Mn₂Ni₃Ga in C2/m by OFR2 → largest atomic moment 3.19 μB, magnetisation 0.00 T, size of the spin polarisation at Fermi level 0.00 %, lead of parallel spins over the best other order -64 meV per magnetic atom
SmMoMnGe2 in P4/nmm by DFT (r2SCAN) (remark: 4f moments left out) → largest atomic moment 3.58 μB, magnetisation 0.00 T, size of the spin polarisation at Fermi level 0.00 %, lead of parallel spins over the best other order -123 meV per magnetic atom